Computed values

Compound; Symmetry; Functional; D_calc [g/cm³]; Signed distance to the hull of all other phases (positive above) [meV/atom]; DOS at the Fermi level [per eV per atom]
Er2Ni2Sn; P4/mbm; r²SCAN; 9.99; 17; 0.54